Compound, Symmetry, Case, Functional, Remark, DOS within ~0.4 eV of E_F [states/eV per atom]
TiSnSe4, P-3m1, "neutral Ti vacancy, 24-atom cell", revTPSS, -, 0.304
cubic Cd1 Rh2 Sn1, Fm-3m, "neutral V_{Cd}, 32-atom supercell", DFT (PBEsol), doubtful, 0.407
rhombohedral Al14 Ga1 Mg1, R-3m, -, DFT (PBEsol), -, 0.368
C15 ZrV2, -, "neutral Vac_{Zr}, 24-atom supercell", vdW-DF-cx, -, 1.483
HfZrTiCN2, Amm2, -, revTPSS, "doubtful: the k-mesh, or the interpolation on it, may be too coarse", 0.294
L12 NbCo3, Pm-3m, -, PW91, -, 1.044
Li2VWO4, P-1, -, r2SCAN meta-GGA, -, 0.352
rhombohedral C1 Hf1 N1 Nb1, R3m, -, r2SCAN meta-GGA, -, 0.309